DFT results

Crystal & Space group & Case & Theory & Result & measured \\
\hline
MgAl2O4 spinel & Fd-3m & temperature: 300, grain: 20 & HSE06 hybrid DFT & κ$_{L}$ along c at 300 K (HSE06, phonon BTE) 36.16 W/m-K & thermal conductivity 0.15 W/(cm K), or 15 W/(m K) (spinel, single crystal, 298 K) \\
SrIr$_{2}$O$_{6}$ & C2/m & - & HSE06 hybrid DFT & computed smallest direct band-gap energy E$_{g}$,dir 1.37 eV & - \\
OsIr3Al4 & Im-3m & (100) surface & DFT (PBEsol) & specific surface energy 3.13 J/m2 & - \\
Cs$_{4}$BaSr$_{3}$Sb$_{3}$AsO$_{12}$ & P3 & - & Boltzmann equation in r2SCAN & off-diagonal share of the lattice thermal conductivity at 300 K from r2SCAN Boltzmann transport 19.03 %; ratio of largest to smallest principal lattice thermal conductivity at 300 K from the phonon Boltzmann equation at the r²SCAN level 2.69; smallest principal value of the lattice thermal conductivity tensor at 300 K from the Boltzmann transport equation with r²SCAN 0.50 W/m-K; mean relative phonon linewidth at 300 K (BTE, r2SCAN) 3.90 %; κ$_{l}$,avg at T = 300 K (r²SCAN) 1.07 W/m-K & - \\